formula  space group  case  method  calculated direct band gap [eV]
tetragonal ordered CaMgSi₀.₇₅Ge₀.₂₅  I4mm  (001) in-plane biaxial strain of +1.5%, no out-of-plane cell relaxation  DFT (r2SCAN)  0.300
monoclinic C₂H₄Sb₄  Cc  -  evGW0@r2SCAN  2.360